First-principles data

According to PBEsol, a V_O defect in the TiN(001)–a-HfO<sub>2</sub>–TiN(001) sandwich (2.0 Å from the outermost electrode layer at interface 1, site with 2 Hf + 1 Ti nearest neighbours, areal density 8.6×10¹³ cm⁻²) (remark: one site in one model) has a defect-induced gain in Bader electrons of the electrode of 0.54.